Calculated properties

ordered InAs0.4Sb0.6 (I-4m2, No. 119), (100) facet, 6.9 Å film by PBE => specific surface energy 0.40 J/m^2
Sn3Se2Te (P-3m1, No. 164), (11-20) facet, 8.7 Å film by PET-OMAD-S (machine-learned potential) => specific surface energy 0.29 J/m^2
Ni2PtFe3 (C2/m, No. 12), (100) facet, 11.5 Å film by PBEsol => specific surface energy 2.58 J/m^2
gallium tantalate (I4_1/amd, No. 141), (110) facet, 9.1 Å film by PW91 (remark: doubtful: it includes the strain energy of another functional's geometry) => specific surface energy 0.58 J/m^2
MoTiN2 (P-6m2, No. 187), (11-20) facet, 8.5 Å film by PET-OMAD-S (machine-learned potential) => specific surface energy 2.78 J/m^2
CoTiSi (Pnma, No. 62), (100) facet, 12.1 Å film by r2SCAN (remark: doubtful: it includes the strain energy of another functional's geometry) => specific surface energy 2.84 J/m^2
orthorhombic tin monosulfide (Pnma, No. 62), (110) facet, 7.6 Å film by LDA (remark: doubtful: it includes the strain energy of another functional's geometry) => specific surface energy 0.50 J/m^2
ferrite (iron), (001) facet, 8.5 Å film by r2SCAN (remark: doubtful: it includes the strain energy of another functional's geometry) => specific surface energy 2.28 J/m^2; vs measured: Fe (Im-3m): mean surface energy = 2.1 J/m² (generally measured just below the melting point)
SnSiO4 (Cmmm), (010) surface, 6.5 Å film by PBE => specific surface energy 0.86 J/m^2
AlB2-type HfB2 (P6/mmm), (11-20) surface, 10.9 Å film by PET-OMAD-S (machine-learned potential) => specific surface energy 3.43 J/m^2
silver indium telluride (R3m, No. 160), (11-20) facet, 4.6 Å film by PBEsol => specific surface energy 0.21 J/m^2
Ga2GeTe (R3m, No. 160), (11-20) facet, 8.3 Å film by LDA => specific surface energy 0.60 J/m^2
In2Al5 (R-3m), (11-20) surface, 6.2 Å film by PBE => specific surface energy 0.50 J/m^2
ordered Hf0.75Ti0.25C (P4/mmm, No. 123), (110) facet, 9.1 Å film by PET-MAD-S 1.6 (machine-learned potential) => specific surface energy 1.81 J/m^2
AlBN2 (P3m1, No. 156), (11-20) facet, 7.1 Å film by PBEsol => specific surface energy 1.22 J/m^2
TiTaCN (R3m), (11-20) surface, 9.2 Å film by PBEsol => specific surface energy 3.21 J/m^2
bcc niobium, (110) facet, 7.0 Å film by EAM (force field) => specific surface energy 2.06 J/m^2; vs measured: Nb (Im-3m): mean surface energy = 2.1 J/m² (high temperature, near melting point)
Sn2AuPd (P-3m1, No. 164), (10-10) facet, 14.6 Å film by PBE => specific surface energy 0.70 J/m^2
corundum-type indium(III) oxide, (0001) facet, 4.9 Å film by SevenNet-l3i5 (machine-learned potential) => specific surface energy 1.04 J/m^2
Cd2CaP2 (P-3m1, No. 164), (11-20) facet, 6.4 Å film by PBEsol => specific surface energy 0.88 J/m^2
W3GeSi5 (Fmm2, No. 42), (100) facet, 6.8 Å film by PBE (remark: doubtful: it includes the strain energy of another functional's geometry) => specific surface energy 2.15 J/m^2
NbTa2Si6 (C222, No. 21), (001) facet, 6.6 Å film by SevenNet-l3i5 (machine-learned potential) => specific surface energy 1.73 J/m^2
PtPd2Bi3 (R-3c), (11-20) surface, 3.7 Å film by PBEsol => specific surface energy 0.69 J/m^2
CuTa3 (Pm-3m, No. 221), (111) facet, 9.3 Å film by PET-OMAD-S (machine-learned potential) => specific surface energy 2.40 J/m^2
CoGa3 (P42/mnm), (100) surface, 15.7 Å film by LDA (remark: doubtful: it includes the strain energy of another functional's geometry) => specific surface energy 1.93 J/m^2
Al3GaP4 (Cm), (010) surface, 7.7 Å film by PBE (remark: doubtful: it includes the strain energy of another functional's geometry) => specific surface energy 0.76 J/m^2
L11 NiCu (R-3m), (10-10) surface, 3.6 Å film by PBE => specific surface energy 1.90 J/m^2
alpha-MoB2 (P6/mmm), (11-20) surface, 6.0 Å film by r2SCAN => specific surface energy 2.20 J/m^2
Co2FeAl (Fm-3m), (110) surface, 4.0 Å film by PBEsol => specific surface energy 2.56 J/m^2
δ-AuSn (P63/mmc), (10-10) surface, 11.5 Å film by PBE => specific surface energy 0.54 J/m^2
titanium monosilicide (Cmmm, No. 65), (100) facet, 10.8 Å film by PET-OMAD-S (machine-learned potential) => specific surface energy 1.67 J/m^2
HgGeSb2 (R3m, No. 160), (11-20) facet, 9.0 Å film by PBEsol => specific surface energy 0.33 J/m^2